Simulation summary

Formula, Case, Functional, Remark, Mean Bader charge on ClH at the surface with no bonds to cations [e], Average bond length d_avg between surface OH and its 2 coordinating cations [angstrom]
"substrate-free HfO2 film 8 cation layers thick, cut parallel to the (-101) plane of the monoclinic P21/c crystal", "HCl adsorbed on both faces, 3 per 35 Å² on each", r2SCAN+rVV10, not checked against measurements, 0.00, 2.12